Calculated properties

[ωB97M-V//ωB97X-D3(BJ)] complex of NbHF₄ with SiH₃SiH₂F formed when NbF₅ and Si₂H₆ exchange ligands in the gas phase, 2S+1 = 1 (remark: not checked against measurements): enthalpy change from the free reactants at 298 K = 11.5 kJ mol⁻¹
[PW6B95-D3(BJ)//ωB97X-D3(BJ)] precursor complex for gas-phase conversion of CH₃CH₂OH and Si(OCH₃)(OSiH₃)₃ into Si(OH)(OSiH₃)₃ and CH₃CH₂OCH₃, singlet; second reactant: a molecular model of a methoxy group; surface modeled: silica (remark: not checked against measurements): enthalpy change from the free reactants at 298 K = -30.9 kJ mol⁻¹
[PBE0-D3(BJ)//ωB97X-D3(BJ)] an intermediate of the gas-phase ligand exchange Rh(CH2CHCHCH2)Cp + AlCl3 → Rh(CH2CHCHCH2)Cl + AlCpCl2, singlet, with both the old and the new bonds (remark: not checked against measurements): enthalpy change from the free reactants at 298 K = -34.6 kJ mol⁻¹
[ωB97M-V//ωB97X-D3(BJ)] intermediate in the gas-phase formation of Ti(CH₃)F₃ and Al(CH₃)₂F from TiF₄ and Al(CH₃)₃ via ligand exchange, spin multiplicity 1, containing both the breaking and the forming bonds (remark: not checked against measurements): enthalpy change from the free reactants at 298 K = -61.6 kJ mol⁻¹
[r2SCAN-D4//ωB97X-D3(BJ)] complex of MoH(O)F₃ with SiH₃SiH₂F formed when MoOF₄ and Si₂H₆ exchange ligands in the gas phase, 2S+1 = 1 (remark: not checked against measurements): enthalpy change from the free reactants at 298 K = -17.6 kJ mol⁻¹
[ωB97M-V//ωB97X-D3(BJ)] the product complex of the gas-phase protolysis Ni(CH2CHCH2)2 + CH3OH → Ni(CH2CHCH2)(CH3O) + CH3CHCH2, singlet (remark: not checked against measurements): enthalpy change from the free reactants at 298 K = -13.7 kJ mol⁻¹
[r2SCAN-D4//ωB97X-D3(BJ)] complex of BH(CH₃)₂ with AlH₂(CH₃) formed when B(CH₃)₃ and AlH₃ exchange ligands in the gas phase, 2S+1 = 1 (remark: not checked against measurements): enthalpy change from the free reactants at 298 K = -122.3 kJ mol⁻¹
[r2SCAN-D4//ωB97X-D3(BJ)] an intermediate of the gas-phase insertion Al(CH3)2Cl + SiH2 → Al(SiH2Cl)(CH3)2, singlet, with both the old and the new bonds (remark: not checked against measurements): enthalpy change from the free reactants at 298 K = -164.9 kJ mol⁻¹
[r2SCAN-D4//ωB97X-D3(BJ)] product complex of the gas-phase reaction Ru(EtCp)(dmpd) + Si(NH2)4 → Ru(NHSi(NH2)3)(EtCp) + Hdmpd, singlet; second reactant: a molecular model of an amino group; surface modeled: silicon nitride; Hdmpd: 2,4-dimethyl-1,3-pentadiene, dmpd: 2,4-dimethylpentadienyl (remark: not checked against measurements): enthalpy change from the free reactants at 298 K = 54.3 kJ mol⁻¹
[r2SCAN-D4//ωB97X-D3(BJ)] reactant complex of the gas-phase oxidative addition Mo(CH2CHCH2)Cp(CO) + CH3CH2I → Mo(CH2CHCH2)(C2H5)CpI(CO), 2S+1 = 1 (remark: not checked against measurements): enthalpy change from the free reactants at 298 K = -98.1 kJ mol⁻¹
[r2SCAN-D4//ωB97X-D3(BJ)] the product complex of the gas-phase protolysis Ru(EtCp)(dmpd) + HI → Ru(EtCp)I + Hdmpd, singlet; Hdmpd: 2,4-dimethyl-1,3-pentadiene, dmpd: 2,4-dimethylpentadienyl (remark: not checked against measurements): enthalpy change from the free reactants at 298 K = -96.3 kJ mol⁻¹
[PW6B95-D3(BJ)//ωB97X-D3(BJ)] complex of In(CH₃)₂Cl with SiH₂ClCH₃ formed when In(CH₃)₃ and SiH₂Cl₂ exchange ligands in the gas phase, 2S+1 = 1 (remark: not checked against measurements): enthalpy change from the free reactants at 298 K = -111.5 kJ mol⁻¹
[PW6B95-D3(BJ)//ωB97X-D3(BJ)] post-reactive complex for AlCl₃ + SiH₄ → Al(SiH₃)Cl₂ + HCl (silylation, gas phase), 2S+1 = 1 (remark: not checked against measurements): enthalpy change from the free reactants at 298 K = 107.5 kJ mol⁻¹
[PBE0-D3(BJ)//ωB97X-D3(BJ)] pre-abstraction complex for WOCl₄ + CH₃ → WOCl₃ + CH₃Cl (gas phase), doublet spin state (remark: not checked against measurements; strong spin-orbit coupling is left out): enthalpy change from the free reactants at 298 K = -22.0 kJ mol⁻¹
[PW6B95-D3(BJ)//ωB97X-D3(BJ)] complex of MoH(O)₂F with AlH₂F formed when MoO₂F₂ and AlH₃ exchange ligands in the gas phase, 2S+1 = 1 (remark: not checked against measurements): enthalpy change from the free reactants at 298 K = -220.3 kJ mol⁻¹
[PW6B95-D3(BJ)//ωB97X-D3(BJ)] the product complex of the gas-phase reaction Ru(C2H5)Cp(CO)2 + SiH(NH2)3 → RuH(C2H5)(CO)2 + Si(NH2)3(cyclo[CHCHCHCHCH]), singlet; second reactant: a molecular model of a hydride on nitride; surface modeled: silicon nitride (remark: not checked against measurements): enthalpy change from the free reactants at 298 K = 112.2 kJ mol⁻¹
[ωB97M-V//ωB97X-D3(BJ)] intermediate of the gas-phase ligand exchange Ti(N(CH3)2)4 + AlH(CH3)2 → TiH(N(CH3)2)3 + Al(N(CH3)2)(CH3)2, spin multiplicity 1, containing both the breaking and the forming bonds (remark: not checked against measurements): enthalpy change from the free reactants at 298 K = -129.1 kJ mol⁻¹
[PW6B95-D3(BJ)//ωB97X-D3(BJ)] complex of Al(CH₃)F₂ with Al(CH₃)₂F formed when AlF₃ and Al(CH₃)₃ exchange ligands in the gas phase, 2S+1 = 1 (remark: not checked against measurements): enthalpy change from the free reactants at 298 K = -229.8 kJ mol⁻¹
[ωB97M-V//ωB97X-D3(BJ)] the product complex of the gas-phase protolysis Mo(CH2CHCH2)Cp(CO)2 + HCOOH → Mo(CH2CHCH2)(HCOO)(CO)2 + CpH, singlet (remark: not checked against measurements): enthalpy change from the free reactants at 298 K = 50.8 kJ mol⁻¹
[PW6B95-D3(BJ)//ωB97X-D3(BJ)] reactant complex of the gas-phase protolysis Rh(acac)(cod) + CH3OH → Rh(CH3O)(cod) + Hacac, singlet; Hacac: acetylacetone (enol), acac: acetylacetonate, cod: 1,5-cyclooctadiene (remark: not checked against measurements): enthalpy change from the free reactants at 298 K = -26.0 kJ mol⁻¹
[PW6B95-D3(BJ)//ωB97X-D3(BJ)] reactant complex of the gas-phase ligand exchange Rh(C2H4)2(acac) + AlH3 → RhH(C2H4)2 + AlH2(acac), singlet; acac: acetylacetonate (remark: not checked against measurements): enthalpy change from the free reactants at 298 K = -72.4 kJ mol⁻¹
[r2SCAN-D4//ωB97X-D3(BJ)] the product complex of the gas-phase ligand exchange NbF5 + Al(N(CH3)2)3 → Nb(N(CH3)2)F4 + Al(N(CH3)2)2F, singlet (remark: not checked against measurements): enthalpy change from the free reactants at 298 K = -229.4 kJ mol⁻¹
[PBE0-D3(BJ)//ωB97X-D3(BJ)] intermediate of the gas-phase oxidative addition Ru(C2H5)Cp(CO) + CH4 → RuH(C2H5)(CH3)Cp(CO), spin multiplicity 1, containing both the breaking and the forming bonds (remark: not checked against measurements): enthalpy change from the free reactants at 298 K = 40.9 kJ mol⁻¹
[PBE0-D3(BJ)//ωB97X-D3(BJ)] reactant complex of the gas-phase protolysis MoCp(CO)2(NO) + HCOOH → Mo(HCOO)(CO)2(NO) + CpH, 2S+1 = 1 (remark: not checked against measurements): enthalpy change from the free reactants at 298 K = -26.6 kJ mol⁻¹
[PBE0-D3(BJ)//ωB97X-D3(BJ)] reactant complex of the gas-phase reaction CH3CH2OH + Si(OH)3(Si(OH)3) → SiH(OH)3 + Si(OH)3(OCH2CH3), singlet; second reactant: a molecular model of an oxygen vacancy, which is an Si-Si bond; surface modeled: silica (remark: not checked against measurements): enthalpy change from the free reactants at 298 K = -48.1 kJ mol⁻¹
[PW6B95-D3(BJ)//ωB97X-D3(BJ)] intermediate of the gas-phase reaction Hf(N(CH3)2)4 + cyclo[NHSiH2NHSiH2] → Hf(NHSiH2NHSiH2N(CH3)2)(N(CH3)2)3, singlet, with both the old and the new bonds; second reactant: a molecular model of a silazane ring of two Si; surface modeled: silicon nitride (remark: not checked against measurements; a structure keeps a stray imaginary mode): enthalpy change from the free reactants at 298 K = -86.5 kJ mol⁻¹
[r2SCAN-D4//ωB97X-D3(BJ)] reactant complex of the gas-phase abstraction Pt(CH3)2(cod) + OH → Pt(cyclo[CH2CH2CHCHCH2CHCHCH])(CH3)2 + H2O, doublet; cod: 1,5-cyclooctadiene (remark: not checked against measurements): enthalpy change from the free reactants at 298 K = -97.6 kJ mol⁻¹
[PBE0-D3(BJ)//ωB97X-D3(BJ)] the reactant complex of the gas-phase protolysis Rh(Me-amd)(CO)2 + HI → RhI(CO)2 + HMe-amd, singlet; HMe-amd: N,N'-dimethylacetamidine, Me-amd: N,N'-dimethylacetamidinate (remark: not checked against measurements): enthalpy change from the free reactants at 298 K = -44.9 kJ mol⁻¹
[r2SCAN-D4//ωB97X-D3(BJ)] product complex of the gas-phase oxygen transfer Ir(EtCp) + N2O → IrO(EtCp) + N2, triplet state (remark: not checked against measurements; strong spin-orbit coupling is left out): enthalpy change from the free reactants at 298 K = -369.3 kJ mol⁻¹
[PW6B95-D3(BJ)//ωB97X-D3(BJ)] an intermediate of the gas-phase ligand exchange Ru(EtCp)2 + AlH3 → RuH(EtCp) + AlH2(EtCp), singlet, with both the old and the new bonds (remark: not checked against measurements): enthalpy change from the free reactants at 298 K = -18.7 kJ mol⁻¹
[r2SCAN-D4//ωB97X-D3(BJ)] the reactant complex of the gas-phase abstraction Ru(cymene)(chd) + H → Ru(cyclo[C(C(CH3)2)CHCHC(CH3)CHCH])(chd) + H2, doublet; chd: 1,3-cyclohexadiene, cymene: p-cymene (remark: not checked against measurements): enthalpy change from the free reactants at 298 K = -94.8 kJ mol⁻¹
[ωB97M-V//ωB97X-D3(BJ)] intermediate of the gas-phase ligand exchange MoCp(CO)2(NO) + AlCl3 → MoCl(CO)2(NO) + AlCpCl2, spin multiplicity 1, containing both the breaking and the forming bonds (remark: not checked against measurements): enthalpy change from the free reactants at 298 K = -26.4 kJ mol⁻¹